Calculated properties

Compound, System, Functional, Remark, D_0 [eV]
gas-phase dissociation Se(tBu)Cl → Se(tBu) + Cl, -, PBE0-D3(BJ)//ωB97X-D3(BJ), not checked against measurements, 2.79
reaction AsO(OH)₂(g) → AsO(OH)(g) + OH(g), -, CCSD(T)//ωB97X-D3(BJ), not checked against measurements, 1.50
reaction BiCl₃(g) → BiCl₂(g) + Cl(g), -, r2SCAN-D4//ωB97X-D3(BJ), not checked against measurements, 3.13
the gas-phase dissociation NiO(OH) → NiO + OH, -, CCSD(T)//ωB97X-D3(BJ), not checked against measurements, 3.30
the gas-phase dissociation SH(OEt) → SH + OEt, -, r2SCAN-D4//ωB97X-D3(BJ), not checked against measurements; a structure keeps a stray imaginary mode, 2.30
gas-phase dissociation HfCpCl2 → HfCl2 + Cp, -, ωB97M-V//ωB97X-D3(BJ), not checked against measurements, 4.54
reaction AsOF₃(g) → AsF₃(g) + O(g), -, ωB97M-V//ωB97X-D3(BJ), "not checked against measurements; unsure, as CCSD(T) disagrees", 2.61
gas-phase dissociation ScCl3(NCMe) → ScCl2(NCMe) + Cl, NCMe: acetonitrile, ωB97M-V//ωB97X-D3(BJ), not checked against measurements, 5.01
gas-phase dissociation LaH(OMe)2 → La(OMe)2 + H, -, B2GP-PLYP-D3(BJ)//ωB97X-D3(BJ), not checked against measurements, 2.64
gas-phase dissociation ZnMe(O2CH) → Zn(O2CH) + CH3, -, ωB97M-V//ωB97X-D3(BJ), not checked against measurements, 3.16
reaction WOF₂(g) → WF₂(g) + O(g), -, PBE0-D3(BJ)//ωB97X-D3(BJ), not checked against measurements; a ground state's spin is unsure, 7.40
reaction BO(OH)(g) → BO(g) + OH(g), -, ωB97M-V//ωB97X-D3(BJ), not checked against measurements, 6.21
the gas-phase dissociation PH2Br → PHBr + H, -, B2GP-PLYP-D3(BJ)//ωB97X-D3(BJ), not checked against measurements, 3.16
reaction BH₂Br(g) → BHBr(g) + H(g), -, PBE0-D3(BJ)//ωB97X-D3(BJ), not checked against measurements, 4.26
reaction Rh(O)H(g) → RhO(g) + H(g), -, PBE0-D3(BJ)//ωB97X-D3(BJ), not checked against measurements, 2.44
reaction Sb(CF₃)₂(g) → Sb(CF₃)(g) + CF₃(g), -, r2SCAN-D4//ωB97X-D3(BJ), not checked against measurements, 2.05
gas-phase dissociation ZrCl3(acac) → ZrCl2(acac) + Cl, acac: acetylacetonato, B2GP-PLYP-D3(BJ)//ωB97X-D3(BJ), not checked against measurements, 4.30
gas-phase dissociation MoCl4(NEtMe) → MoCl4 + NEtMe, -, r2SCAN-D4//ωB97X-D3(BJ), not checked against measurements, 1.78
gas-phase dissociation HfMe3 → HfMe2 + CH3, -, r2SCAN-D4//ωB97X-D3(BJ), not checked against measurements; the spin-orbit correction may lower a closed shell slightly too much, 3.11
reaction SiH₂(g) → SiH(g) + H(g), -, CCSD(T)//ωB97X-D3(BJ), not checked against measurements, 3.24
gas-phase dissociation TiEtCl → TiCl + C2H5, -, PBE0-D3(BJ)//ωB97X-D3(BJ), not checked against measurements, 2.46
gas-phase dissociation α-terpinene → C9H13 (SMILES C[CH]C1=CC=C(C)CC1) + CH3, "parent molecule: 1-isopropyl-4-methyl-1,3-cyclohexadiene", CCSD(T)//ωB97X-D3(BJ), not checked against measurements, 2.90
the gas-phase dissociation SnMe(NMe2)2 → Sn(NMe2)2 + CH3, -, PBE0-D3(BJ)//ωB97X-D3(BJ), not checked against measurements, 0.99
reaction NiF₃(g) → NiF₂(g) + F(g), -, r2SCAN-D4//ωB97X-D3(BJ), not checked against measurements, 2.51